Ge7Si (C2/m, No. 12), neutral Si-on-Ge antisite defect (Si_Ge) (site 5 of 5), cell size N_atoms = 32 by PBEsol -> mean radial displacement of the defect's first coordination shell (positive outward) -0.039 Å, maximum displacement of a host atom from its unrelaxed position 0.041 Å